{"compound": "ScAl7N8", "space_group": "Cm", "system": "Mn on Sc's site, an ordered alloy", "method": "r2SCAN meta-GGA", "distance from the Mn atom to its nearest neighbour, N (charge +2) [Å]": 1.81, "displacement of the Mn atom from the lattice site (charge +2) [Å]": 0.03, "distance from the Mn atom to its nearest neighbour, N (charge -1) [Å]": 2.04, "displacement of the Mn atom from the lattice site (charge -1) [Å]": 0.07}
{"compound": "boron nitride", "space_group": "F-43m, #216", "system": "Mn_B defect", "method": "HSE06 hybrid DFT", "distance from the Mn atom to its nearest neighbour, N (charge +2) [Å]": 1.72, "displacement of the Mn atom from the lattice site (charge +2) [Å]": 0.02, "distance from the Mn atom to its nearest neighbour, N (charge +1) [Å]": 1.74, "displacement of the Mn atom from the lattice site (charge +1) [Å]": 0.01, "distance from the Mn atom to its nearest neighbour, N (charge 0) [Å]": 1.78, "displacement of the Mn atom from the lattice site (charge 0) [Å]": 0.00}